Calculated properties

We ran harmonic transition-state theory on RPBE//rev-vdW-DF2 on the decomposition of chemisorbed or physisorbed CH3Cl to surface-bound CH3 and Cl on Al/Ni-terminated NiAl(110) (remark: the reactant is unbound in this method, so this means little) and found that its log10 of the forward rate constant in s⁻¹ at 200 °C is 4.1, its log10 of the forward rate constant in s⁻¹ at 300 °C is 5.8 and its log10 of the forward rate constant in s⁻¹ at 400 °C is 7.0.

When HfCl4 adsorbed on a full inhibitor layer of acetylacetone (enol) (bound by Hacac + OH* → C5H7O2* + H2O; 4.1 per nm²), less one molecule per cell, on amorphous MoO3 surface bearing 4.1 OH groups per square nanometer, a model of the native oxide on Mo metal (1.46 nm² cell) is calculated with r2SCAN+rVV10 (remark: a better pose may have been missed; one patch of a glass that a learned potential made; the inhibitor has turned some surface atoms into loose molecules, and may etch; the reference layer relaxed to a lower form), the smallest separation between an Hf atom of the molecule and an O atom of an inhibitor is 2.27 angstrom, the z(Hf, precursor) − z(top heavy atom, undisturbed layer) is -0.3 angstrom and the net Bader charge of the adsorbed molecule is -0.10 e.

When electron-attachment-induced CO loss from gas-phase MoBr2(CO)4 giving MoBr2(CO)3⁻ is calculated with B2GP-PLYP-D3(BJ)//ωB97X-D3(BJ) (remark: not checked against measurements), the 0 K thermochemical limit for the reaction is -2.36 eV.

We ran DFT-HSE06 on O_i in a-In-Ga-Zn-O (In:Ga:Zn = 10:1:1) (at a site where it rests at charge 0 as a peroxide ion, with O bonded to In at 2.13 Å, In at 2.20 Å, and O bonded to In at 2.14 Å, In at 2.29 Å, In at 2.47 Å) (remark: a learned potential made the glass; not checked against measurements, and a related check on crystals missed; one site in one model) and found that its (0/2-) charge transition level above the VBM is 1.35 eV.

We ran LC-ωPBE-D3(BJ)/SMD//B3LYP-D4 with no outer waters on the formation of [Fe(NH3)(H2O)5]³⁺ from [Fe(H2O)6]³⁺ and NH3 in water with loss of H2O (remark: the same calculation in ωB97M-V/SMD missed its lab check; the method's mean absolute error on like measurements is 8.8 log units) and found that its log₁₀ K_bind (25 °C) is 8.4.

When the gas-phase reaction Al(CH3CH(CH2)CH3)2(acac) → Al(CH3C(O)CHC(CH2)O)(CH3CH(CH2)CH3) + CH3CH(CH3)CH3 (acac: acetylacetonate) is calculated with ωB97M-V//PBE0-D3(BJ) (remark: not checked against measurements), the enthalpy of reaction at 298 K is 95.2 kJ/mol.

When an unsupported (111) nanosheet comprising 2 cationic layers of m-Hf0.5Zr0.5O2 (P21/c) (Hf and Zr in alternate planes, in-plane lattice relaxed, with areas as cut, bare) is calculated with r2SCAN+rVV10 (remark: this method missed its lab check; the film left that phase as it relaxed, and what it became depends on the search), the interlayer relaxation between cation layers 1 and 2 relative to the bulk (numbered from the surface, averaged over both faces) is 8.2 %.

When a free-standing 0.49 nm thick (11-20) film of Co (P63/mmc) (4 atomic layers, 300 K, current along [0001], by projection on atomic spheres) is calculated with DFT-PBEsol, the layer-resolved ballistic conductance fraction (layer 1 from the top) is 24.6 % and the layer-resolved ballistic conductance fraction (layer 2 from the top) is 25.4 %.

When a two-atom system of uncharged S and Re in free space (lowest electronic state found, relative to the separate atoms) is calculated with scalar-relativistic CCSD(T) (remark: not checked against measurements), the interaction potential at an internuclear distance of 0.4 Å is 3270.4 eV, the interaction potential at an internuclear distance of 0.45 Å is 2308.4 eV, the interaction potential at an internuclear distance of 0.5 Å is 1657.0 eV, the interaction potential at an internuclear distance of 0.6 Å is 910.0 eV, the interaction potential at an internuclear distance of 0.7 Å is 537.8 eV and the interaction potential at an internuclear distance of 0.8 Å is 329.1 eV.

When the gas-phase reaction Ge(NMe2)4 + H2S → Ge(NMe2)3(SH) + HNMe2 is calculated with transition-state theory on ωB97M-V//PBE0-D3(BJ) (remark: not checked against measurements; the barrier from the reactants' complex may be much higher), the log10 of the reaction frequency per molecule (s⁻¹) in 100 Pa of co-reactant at 200 °C is -5.3, the log10 of the reaction frequency per molecule (s⁻¹) in 100 Pa of co-reactant at 300 °C is -4.0 and the log10 of the reaction frequency per molecule (s⁻¹) in 100 Pa of co-reactant at 400 °C is -3.1.

When a Co interstitial (Co_i) in ZnGaInO4 (P2/m) (with its cations ordered, in the lowest form on its migration path) is calculated with DFT-HSE06 (remark: a rival form or path lies close; the supercell may bias an open shell's anisotropy; not checked against measurements), the lowest principal value of the elastic dipole tensor for q = +2, EF = E_VBM (positive = expansive) is 7.9 eV, the middle eigenvalue of the elastic dipole tensor, charge state +2, EF at the valence band maximum (positive for lattice expansion) is 14.7 eV and the largest principal value of the elastic dipole tensor in charge state +2 with the Fermi level at the VBM (positive for lattice expansion) is 32.6 eV.

We ran r2SCAN+rVV10 on perovskite BaTiO3 with 1 Ca for Ti and 1 O vacancy in 8 formula units (lowest arrangement found, stress-free, space group P1) (remark: not checked against measurements; a lower form of the perovskite cell exists; functionals give different space groups) and found that its O contribution to the valence band maximum is 0.98, its Ti character of the CBM is 0.92 and its O character of the CBM is 0.06.

We ran PBEsol ΔSCF on r2SCAN+rVV10 geometries on an Al atom (in AlClHO; bonded to O and Cl, and to 2 O of the surface) of the adsorbed product of the step O-AlCl2* + H2O → O-AlCl(OH)* + HCl (earlier: AlCl3 monomer binds at O-H and loses Cl as HCl) on α-cristobalite SiO2 (101) with silanol number αOH = 4.9 nm⁻² (single silanols) (coverage 0.61 per nm²) (remark: its lab check passed, but had no case like this; its calibration, in a metal, may not carry over; the product may have lower forms) and found that its Al 2p3/2 core-level binding energy (CLBE, from the surface's pre-adsorption vacuum level, aligned to one measured peak) is 80.51 eV.

We ran harmonic transition-state theory on optB88-vdW//rev-vdW-DF2 on the decomposition step of surface-bound cyclic C(CHCH2)CHCHCHCHCH to cyclic C(CHCH)CHCHCHCHCH plus adsorbed H on Ru(0001) (remark: the same calculation in rev-vdW-DF2 missed its lab check on barriers) and found that its log10 of the forward rate constant in s⁻¹ at 200 °C is 8.1, its log10 of the forward rate constant in s⁻¹ at 300 °C is 8.9, its log10 of the forward rate constant in s⁻¹ at 400 °C is 9.5, its log₁₀(k_−1/s⁻¹), reverse step, per site with θ = 1 for each reacting adsorbate, T = 300 °C is 6.7 and its log10 of the reactive sticking coefficient at 300 °C is 0.0.

When a Ta substitutional on Dy (Ta_Dy) in bixbyite Dy2O3 (on the 24d site with 6 O neighbours at a mean 2.28 Å) is calculated with DFT-HSE06 (remark: spin-orbit coupling matters here, and is left out; less sure for a partly filled d or f shell; the host's gap may be too narrow), the (0/-) charge transition level above the VBM is 5.17 eV and the (0/-) charge transition level below the CBM is 0.30 eV.

When non-polar orthorhombic (Pbcn) HfO2 with Al on 6.25% of the cation sites and compensating vacancies on 1.56% of the O sites, with the dopants filling adjacent cation planes in turn, normal to the polar phase's b axis (stress-free, Hf30Al2O63 cell) is calculated with HSE06 on r2SCAN+rVV10 geometries (remark: not checked against measurements), the computed band gap (counting any defect levels) is 5.57 eV.

We ran PBEsol on rescaled r2SCAN geometries on a single O atom inserted into amorphous WSi2 (mean over cells, most stable site half filled in equilibrium with ideal triplet O2 gas) (remark: not checked against measurements; the glass itself settled at a site, which makes this unsure; a learned potential made the glass) and found that its lg(p_gas/bar) at 25 °C is -86.7, its lg(p_gas/bar) at 100 °C is -67.4 and its lg(p_gas/bar) at 400 °C is -33.2.

When an N atom (bonded to 2 C and Si, and to Hf of the surface; one of 2 alike) of intact adsorbed SiMe2(NMe2)2 on fluorinated m-HfO2(-111) at a coverage of 18.3 F atoms nm⁻² (coverage 0.76 per nm²) is calculated with r2SCAN on r2SCAN+rVV10 geometries (remark: the surface is metastable, as it has a lower form; a bond of the surface opens), the Bader effective charge of nitrogen in the ground state is -1.52 e, the final-state partial charge on N from Bader analysis, including the charge of the core hole is -1.32 e, the ΔN_Bader of the adsorbate (core-hole state minus ground state, overestimates charge transfer) is 0.13 and the range of initial-state N 1s core-level shifts among like atoms (max − min) is 0.34 eV.

When an O vacancy near the interface of SiO2 on Si3N4 (1.4 Å into the amorphous SiO2 from interface 2, at a site bonded to 2 Si) is calculated with DFT-HSE06 (remark: one site in one model; this method missed its lab check), the isotropic hyperfine coupling constant A_iso of the 29Si nucleus with the most spin density, charge state +1 is -1168.0 MHz.

We ran r2SCAN+rVV10 on SiH3(NiPr2) adsorbed on β-Si3N4(0001) with 6.0 OH and 6.0 NH per nm² (coverage 0.67 per nm², intact) (remark: the surface is metastable, as it has a lower form) and found that its surface distortion energy is 0.25 eV, its deformation energy of the adsorbate is 0.07 eV, its interaction energy between the deformed adsorbate and the deformed surface is -1.09 eV and its non-local van der Waals contribution to the adsorption energy is -0.44 eV.

We ran r2SCAN+rVV10//rev-vdW-DF2 on the decomposition of chemisorbed or physisorbed SiH2I to surface-bound SiH2 and I on Ni/Si-terminated NiSi(111) (remark: the same calculation in rev-vdW-DF2 missed its lab check) and found that its activation energy (Ea) relative to the adsorbed reactant state is 0.15 eV.

We ran RPBE on Cu at the coincidence boundary between Ru (0001) and 3C-SiC (111) terminated by Si (one solute atom per 0.76 nm², matched at 4:3 surface cells, rotated by 30°, SiC strained by 1.4% and 1.4%) (remark: the same calculation in r2SCAN missed its lab check; an idealized interface, with no sites tried inside the SiC) and found that its solute-induced change in the work of separation per solute atom in the Rice-Wang model, solute on the Ru side after fracture (negative = embrittling) is -0.24 eV.

We ran r2SCAN on HSE06 geometries on a Cu substitutional on Zr (Cu_Zr) in monoclinic ZrO2 (charge +2, spin 3/2, about C1 symmetry, nucleus: O with 2 Zr at 2.08 to 2.11 Å and 1 O at 2.28 Å, 2.73 Å from the atom with the most spin) (remark: a lower, rearranged state exists; the ground state is unsure) and found that its oxygen-17 quadrupole coupling constant (QCC) is -10.9 MHz and its net unpaired spin inside the atomic Voronoi polyhedron is 0.689 electrons.

When gaseous AlFCl (name: chlorofluoroaluminium) is calculated with binary-encounter-Bethe (BEB) theory on Hartree-Fock orbitals with an ωB97M-V threshold (remark: not checked against measurements), the total electron impact ionisation cross-section at 70 eV is 6.65 Å², the total electron impact ionisation cross-section at 100 eV is 6.46 Å², the total electron impact ionisation cross-section at 200 eV is 5.14 Å², the total electron impact ionisation cross-section at 500 eV is 3.04 Å² and the total electron impact ionisation cross-section at 1000 eV is 1.85 Å².